## monoclinic hafnia, Si-Al pair (SiHf–AlHf)
hybrid DFT (HSE06) results
total magnetic moment in charge state 0: 1 μ_B
total magnetic moment in charge state -1: 0 μ_B